DFT (PBEsol) run on HfRu in Cmmm, under -2% of biaxial strain in the (110) plane finished: lattice parameter a = 4.448 Å, unit-cell edge length b = 4.616 Å, cell length c = 3.145 Å